First-principles data

1. FeW3 [Fm-3m, #225], (110) surface, t_film = 8.7 Å: EAM (force field) E_surf 2.48 J m⁻²
2. Ca2Ag [Pnma], neutral Ca interstitial, 24-atom cell, Ca-rich: optPBE-vdW (remark: doubtful: it includes the strain energy of another functional's geometry) defect formation enthalpy ΔH_f 1.48 eV
3. Mg2LaPd [Cmcm, #63]: HSE06 mean atomic volume 23.8 Å^3/atom
4. La2CuO4 [Cmce, #64], Cl on the O site (6-fold site), 1 of 16 replaced: PBEsol density of states within about 0.4 eV of the Fermi energy 0.140 states/eV per atom